tetragonal (P42/nmc) ZrO2 with Sn on 6.25% of the cation sites and uncompensated vacancies on 3.12% of the O sites, stress-free, one quasi-random Zr30Sn2O62 cell
functional: r²SCAN+rVV10
remark: this method missed its lab check
energy referenced to the polar Pca21 structure: 5.4 meV per formula unit

[Ni(NCS)(H2O)5]⁺ in aqueous solution, octahedral, triplet, ligand bound by 1 N; ligand, in any protonation state: thiocyanate
functional: ωB97M-V/SMD//B3LYP-D4 with 12 explicit outer waters
summed IAO partial charge of the outer waters: 0.39 e

Ni(111) with adsorbed CH3CH2CH2C
functional: rev-vdW-DF2
remark: this method missed its lab check
formation energy (reference species: CH4(g), H2(g)): 2.34 eV

SiF(CH3)2(a) → Si(CH3)2(a) + F(a) on the Mo(110) facet
functional: harmonic transition-state theory on optB88-vdW//rev-vdW-DF2
remark: the same calculation in rev-vdW-DF2 missed its lab check on barriers
log10(kf/s⁻¹) at 200 °C: 8.1
log10(kf/s⁻¹) at 300 °C: 9.0
log10(kf/s⁻¹) at 400 °C: 9.6
log10 of the reverse rate constant in s⁻¹ at 300 °C, per site at unit coverages: 9.2